Calculated properties

| formula | space group | case | method | remark | result |
|---|---|---|---|---|---|
| Mo3ReSe8 | Pmm2, orthorhombic | - | PBE+D3(BJ) | - | mean density of states in a window of roughly ±0.4 eV centred on EF 0.230 states/eV per atom |
| LiMn3Fe2O8 | R3m, rhombohedral | at 6 GPa | GGA-PBEsol | - | mean density of states in a window of roughly ±0.4 eV centred on EF 0.505 states/eV per atom; spin polarisation near the Fermi level -95.34 %; maximum atom-resolved spin moment 3.388 μ_B |
| Nb3Mo3Co7 | R3m, rhombohedral | - | BLYP | - | mean density of states in a window of roughly ±0.4 eV centred on EF 1.179 states/eV per atom |
| GeSi3C3Sn | P3m1, trigonal | -1% biaxial strain in the (0001) plane | GFN1-xTB (tight binding) | - | mean density of states in a window of roughly ±0.4 eV centred on EF 0.111 states/eV per atom; strain energy Es 3.010 meV atom⁻¹; direction-averaged in-plane stress σip (positive for tension) -3.348 GPa |
| RuCo2NiSi8 | Cm, monoclinic | +1.5% shear strain between [010] and [001] | r²SCAN+rVV10 | - | mean density of states in a window of roughly ±0.4 eV centred on EF 0.329 states/eV per atom |
| ordered Ta0.5Nb0.5N | P-6, hexagonal | - | LDA (VWN) | - | mean density of states in a window of roughly ±0.4 eV centred on EF 0.128 states/eV per atom |
| TaVO4 | P21/c, monoclinic | - | GGA-PBEsol | - | mean density of states in a window of roughly ±0.4 eV centred on EF 0.367 states/eV per atom; spin polarisation near the Fermi level 89.59 %; maximum atom-resolved spin moment 1.735 μ_B |
| Pd3As | I-4 | +2% biaxial strain in the (001) plane | PBE+SOC | - | mean density of states in a window of roughly ±0.4 eV centred on EF 0.448 states/eV per atom |
| Ga3N2Sb | P3m1, trigonal | - | GGA-PBE | - | mean density of states in a window of roughly ±0.4 eV centred on EF 0.183 states/eV per atom |
| Pb2Si4C3Ge3 | P3m1, trigonal | - | optB88-vdW | - | mean density of states in a window of roughly ±0.4 eV centred on EF 0.194 states/eV per atom |
| InAgO | Cmme, orthorhombic | - | SCAN | - | mean density of states in a window of roughly ±0.4 eV centred on EF 0.116 states/eV per atom |
| Tl2Ba2CuO6 | I4/mmm | - | LDA | doubtful | mean density of states in a window of roughly ±0.4 eV centred on EF 0.152 states/eV per atom |